Simulation summary

We ran MACE-MPA-0 (machine-learned potential) on B$_{4}$P$_{3}$N (space group Pm-3m) (remark: doubtful: the cell and its end members may not have kept one structure) and found that its formation energy referenced to the Fm-3m phases of BP and BN is 288.7 meV atom⁻¹.